Computed values

With r²SCAN, we obtain for BCuSe2 (C2/m) a width of hyperbolic range of 0.73 eV.
Calculations on TaW (Cmmm) with r²SCAN yield a width of hyperbolic range of 0.00 eV.
Calculations on Hf8C3N4 (C2/m) with r²SCAN yield a width of hyperbolic range of 0.00 eV.
With r²SCAN, we obtain for GaPtTi (P63/mmc) a width of hyperbolic range of 0.00 eV.
Calculations on MnNi5 (P-62m) with r²SCAN yield a width of hyperbolic range of 0.00 eV.
With r²SCAN, we obtain for NiPt (I4/mmm) a width of hyperbolic range of 0.00 eV.
With r²SCAN, we obtain for Pt5SiTl (P4/mmm) a width of hyperbolic range of 0.00 eV.
With r²SCAN, we obtain for Ge2HoNi2 (I4/mmm) a width of hyperbolic range of 0.00 eV.